Computed values

## SnZnCu2Te3Se (Cm, monoclinic)
r²SCAN+rVV10 results
reflectivity for light of wavelength 450 nm: 32 %
reflectivity for light of wavelength 550 nm: 31 %
reflectivity for light of wavelength 633 nm: 28 %
reflectivity for light of wavelength 650 nm: 28 %

## Ba5ZnI4 (I4/m)
r²SCAN+rVV10 results
main component V_zz of the EFG tensor at Zn: -3.46 ×10²¹ V/m²
(V_xx − V_yy)/V_zz at the Zn site: 0.38
Zn quadrupolar coupling magnitude: 10.2 MHz
highest Zn NQR frequency: 2.98 MHz
main component V_zz of the EFG tensor at I: -2.67 ×10²¹ V/m²
(V_xx − V_yy)/V_zz at the I site: 0.83

## CoNiTe2 (P-4m2, tetragonal)
r²SCAN+rVV10 results
shortest Co–Te distance: 2.50 Å
shortest Ni–Te distance: 2.50 Å

## Ni2AgRb3F9 (C2/m, monoclinic)
r²SCAN+U shifted to the HSE06 gap results
refractive index at 42° from [001] at a wavelength of 589 nm: 1.76
refractive index at 589 nm for light polarized at 44° to a: 2.14
refractive index n_b at 589 nm: 2.22